## CaGa (space group Cmcm)
PW91 results
electronic density of states near the Fermi level (within about 0.2 eV): 0.466 states/eV per atom